compound; symmetry; case; functional; remark; surface energy σ [J/m^2]
Fe13Zn3; Amm2; (100)-oriented surface; r²SCAN; -; 2.0
Ag2CdZn3Ga2S8; P1; (01-1)-oriented surface; r2SCAN+rVV10; -; 0.5
LuWN2; P-1; (221) surface; r2SCAN+rVV10; -; 1.7
Ti2V3C4; C2/m; (101)-oriented surface; r²SCAN; -; 2.1
RbBiTe2; R-3m; (10-11)-oriented surface; r2SCAN+rVV10; -; 0.4
low-temperature Mn4Al11; -; (-111)-oriented surface; r²SCAN; -; 1.5
CaAl2SnAs4; I-42m; (105)-oriented surface; r2SCAN+rVV10; -; 0.8
Zr2NiCu; P2_1/m; (20-1)-oriented surface, nonmagnetic calculation; r²SCAN; -; 1.9
Ba3CrS5; P6_3/mcm; (0001)-oriented surface; r²SCAN; perhaps lowered by a distortion; 0.5
In5Bi3; I4/mcm; (211) surface; r2SCAN+rVV10; -; 0.5
K3AuS2; R-3c; (11-20)-oriented surface; r²SCAN; -; 0.2
ZrMn6GaSn5; P-6m2; (10-10) surface; r²SCAN; -; 1.0
LiNb2O5; Cmcm; (130)-oriented surface; r²SCAN; -; 0.9
ZrPd6Zn; P4/mmm; (201)-oriented surface; r²SCAN; -; 1.6
Ga4SbP3; P-43m; (111) surface; r²SCAN; may be polar; 0.9
Sc2Hf3N4; C2/m; (101)-oriented surface; r²SCAN; -; 1.7
double perovskite Sr2YIrO6; P2_1/c; (11-1)-oriented surface; r²SCAN; perhaps lowered by a distortion; 1.3
Mn4Fe3Al; R-3m; (01-12)-oriented surface; r²SCAN; -; 2.0
Cu2MgIn2S5; Cm; (010)-oriented surface; r2SCAN+rVV10; -; 0.7
NaAgGa6; P4/mmm; (103)-oriented surface; r²SCAN; -; 0.8
AgCuHgGeTe4; I-4; (110)-oriented surface; r²SCAN; -; 0.3
Ca2Pt2Ag; Immm; (001)-oriented surface; r²SCAN; -; 1.0
orthorhombic BaZn2As2; -; (012)-oriented surface; r²SCAN; -; 0.7
HgZn2Te3; Cc; (33-1)-oriented surface; r²SCAN; -; 0.3